Computed values

orthorhombic TiRhIrPt (Pmmm) was studied in DFT (r2SCAN), where its L* equals 84, its a* equals 2, its colour coordinate b* equals -3 and its C* (CIELAB color) equals 3.

orthorhombic BaPd3In5 (Cmcm) was studied in DFT (r2SCAN), where its L* equals 79, its a* equals 5, its colour coordinate b* equals 6 and its C* (CIELAB color) equals 8.

tetragonal FeCo2Al3 (P4/mmm) was studied in DFT (r2SCAN), where its L* equals 76, its a* equals -1, its colour coordinate b* equals 7 and its C* (CIELAB color) equals 7.

tetragonal Sr2ScPt4Al3 (P-4m2) was studied in DFT (r2SCAN), where its L* equals 78, its a* equals 6, its colour coordinate b* equals 7 and its C* (CIELAB color) equals 9.

Within DFT (r2SCAN), tetragonal CaHfTiPt2 (I-4m2) is found to have a L* of 73, an a* of -4, a colour coordinate b* of 7 and a C* (CIELAB color) of 8.

Within DFT (r2SCAN), hexagonal Hf3RhCu2Al3 (P-62m) is found to have a L* of 75, an a* of 2, a colour coordinate b* of 4 and a C* (CIELAB color) of 4.

tetragonal SrZrPd2 (P4/mmm) was studied in DFT (r2SCAN), where its L* equals 77, its a* equals 0.00, its colour coordinate b* equals 10 and its C* (CIELAB color) equals 10.

Within DFT (r2SCAN), Cu2NiGe (I4/mmm) is found to have a L* of 82, an a* of 0.00, a colour coordinate b* of 5 and a C* (CIELAB color) of 5.

rhombohedral TiBe3 (R-3m) was studied in DFT (r2SCAN), where its L* equals 77, its a* equals 1, its colour coordinate b* equals 1 and its C* (CIELAB color) equals 2.

Within DFT (r2SCAN), tetragonal Sc4RhIr3 (I4/mmm) is found to have a L* of 78, an a* of 3, a colour coordinate b* of 26 and a C* (CIELAB color) of 27.

tetragonal BaAgAu2Zn (I-4m2) was studied in DFT (r2SCAN), where its L* equals 84, its a* equals -2, its colour coordinate b* equals 6 and its C* (CIELAB color) equals 7.

Within DFT (r2SCAN), monoclinic LaRuAl11 (C2/m) is found to have a L* of 87, an a* of 1, a colour coordinate b* of 3 and a C* (CIELAB color) of 3.

monoclinic Ti3Ga7 (C2/m) was studied in DFT (r2SCAN), where its L* equals 78, its a* equals 1, its colour coordinate b* equals 3 and its C* (CIELAB color) equals 3.

Within DFT (r2SCAN), monoclinic La5Ag5Zn2 (C2/m) is found to have a L* of 82, an a* of 1, a colour coordinate b* of 11 and a C* (CIELAB color) of 11.

Within DFT (r2SCAN), orthorhombic Sr2InGa3 (Fmmm) is found to have a L* of 71, an a* of 13, a colour coordinate b* of 5 and a C* (CIELAB color) of 14.

Within DFT (r2SCAN), monoclinic SrZnSn2 (P21/m) is found to have a L* of 75, an a* of 2, a colour coordinate b* of -5 and a C* (CIELAB color) of 5.

trigonal YZr2N3 (P-3m1) was studied in DFT (r2SCAN), where its L* equals 91, its a* equals -14, its colour coordinate b* equals 66 and its C* (CIELAB color) equals 67.

Within DFT (r2SCAN), VIr3 (Pm-3m) is found to have a L* of 85, an a* of 1, a colour coordinate b* of -4 and a C* (CIELAB color) of 4.

Within DFT (r2SCAN), orthorhombic Cu5Zn6 (Immm) is found to have a L* of 92, an a* of -2, a colour coordinate b* of 30 and a C* (CIELAB color) of 30.

Within DFT (r2SCAN), Pd8AsP2 (C2/m) is found to have a L* of 78, an a* of 1, a colour coordinate b* of 9 and a C* (CIELAB color) of 9.

rhombohedral CaAlC (R-3m) was studied in r2SCAN+rVV10, where its L* equals 53, its a* equals 4, its colour coordinate b* equals -3 and its C* (CIELAB color) equals 4.

tetragonal Y5Sb4P (I4/mmm) was studied in r2SCAN+rVV10, where its L* equals 68, its a* equals -1, its colour coordinate b* equals 0.00 and its C* (CIELAB color) equals 1.

tetragonal Mn2PtAl (I-4m2) was studied in DFT (r2SCAN), where its L* equals 79, its a* equals -2, its colour coordinate b* equals 6 and its C* (CIELAB color) equals 6.

tetragonal Ti4RhZn (P4/mmm) was studied in DFT (r2SCAN), where its L* equals 82, its a* equals -2, its colour coordinate b* equals 7 and its C* (CIELAB color) equals 8.